First-principles data

rev-vdW-DF2 gives the O2/TiC(100) adsorption system with a bare substrate (molecular adsorption, coverage 0.82 nm⁻²) (remark: the same calculation in r2SCAN+rVV10 missed its lab check; at best metastable, as a reacted form is lower in r2SCAN+rVV10) an E_ads (negative for stable adsorption) of -0.90 eV.

ωB97M-V//r2SCAN+rVV10 predicts that GaEt3 adsorbed on hydroxylated monoclinic HfO2(001), with 7.6 bridging OH per nm² (molecular adsorption, coverage 0.95 nm⁻²) (remark: not checked against measurements) has an E_ads (negative for stable adsorption) of -1.46 eV.

optB88-vdW//rev-vdW-DF2 gives SiHCl3 on nickel-terminated δ-Ni2Si(100) (axes b < a < c) with a pre-existing silicon coverage of 13.4 atoms per nm² (supercell area of 1.05 nm²) (remark: the same calculation in rev-vdW-DF2 missed its lab check on clean surfaces) an adsorption energy (negative values indicate binding) of -0.58 eV.

optB88-vdW//rev-vdW-DF2 gives atomically adsorbed chlorine on PF3-covered CoSi2(111) (Si-terminated, initial PF3 coverage 1.8/nm²) (supercell area of 1.12 nm²) (remark: the same calculation in rev-vdW-DF2 missed its lab check on clean surfaces) an adsorption energy (negative values indicate binding) of -3.17 eV and a change in adsorbate binding energy from the clean surface (positive = weakened, negative = strengthened) of -0.01 eV.